Calculated properties

Mg1 P2 Pb1 (#122) | HSE06 | strong-absorption edge at α = 10 × 10⁴ cm⁻¹: 2.059 eV | power reflection coefficient at 589 nm: 36.18 % | n(589 nm): 3.937 | imaginary part of the refractive index at 589 nm: 0.549 | n(193 nm): 1.800 | imaginary part of the refractive index at 193 nm: 2.459
Ag1 Ba1 P1 Se4 (#82) | PBEsol (remark: doubtful: it relaxed to a cell whose proportions differ from the given one's by over 8%) | me*: 1.48 m₀